Computed values

## o-HfO2 (Pca21, #29), V_O-C_O complex, charge +1, spin 1/2, on the O site with 4 Hf at a mean 2.18 Å and the O site with 4 Hf at a mean 2.18 Å, about C1 symmetry, nucleus: Hf with 7 O at 2.02 to 2.25 Å, 4.45 Å from the atom with the most spin
DD-PBE0 on HSE06 geometries results
remark: this charge is never the stable one; the electron may be partly the host's own
integrated spin magnetization in the atom's Voronoi volume: 0.007 electrons

## diamond cubic Si, Se_Si-Ge_Si complex, charge +1, spin 1/2, about C3v symmetry, nucleus: Si with 4 Si at 2.36 Å, 8.13 Å from the atom with the most spin, mean of 6 alike
PBEsol on HSE06 geometries results
remark: probably depends on the cell's size
integrated spin magnetization in the atom's Voronoi volume: 0.005 electrons

## hexagonal La2O3 (P-3m1, #164), Co_La, charge 0, spin 2, about Cs symmetry, nucleus: La with 7 O at 2.36 to 2.73 Å, 3.96 Å from the atom with the most spin, mean of 2 alike
HSE06 results
integrated spin magnetization in the atom's Voronoi volume: 0.005 electrons
local p-channel spin population (PAW-sphere projection): 0.001 electrons
d-orbital spin population in the atom's PAW sphere: 0.002 electrons
f-orbital spin population in the atom's PAW sphere: 0.001 electrons

## 4H-SiC (P63mc), vanadium (V, which isn't a vacancy) on Si's site next to interstitial C, 4H polytype, charge +1, spin 1, on the quasi-cubic site of Si, about C3v symmetry, nucleus: V with 5 C at 1.75 to 2.24 Å and 3 Si at 2.58 Å, part of the defect and with the most spin
HSE06 results
remark: the ground state is unsure
integrated spin magnetization in the atom's Voronoi volume: 0.984 electrons
s contribution to the site's PAW-sphere spin magnetisation: 0.006 electrons
local p-channel spin population (PAW-sphere projection): 0.007 electrons
d-orbital spin population in the atom's PAW sphere: 0.994 electrons

## β-Si3N4, Si_N-B_Si complex, charge +1, spin 1/2, on the N site with 3 Si at a mean 1.73 Å, about C1 symmetry, nucleus: Si with 4 N at 1.71 to 1.86 Å, 2.83 Å from the atom with the most spin
r²SCAN on HSE06 geometries results
integrated spin magnetization in the atom's Voronoi volume: 0.008 electrons

## alpha-Ge, Cd_Ge, at the measured lattice, charge -1, spin 1/2, about Cs symmetry, nucleus: Ge with 3 Ge at 2.42 to 2.43 Å and 1 Cd at 2.58 Å, with the most spin
DD-PBE0 on HSE06 geometries results
remark: probably depends on the cell's size; sensitive to the k-mesh
integrated spin magnetization in the atom's Voronoi volume: 0.151 electrons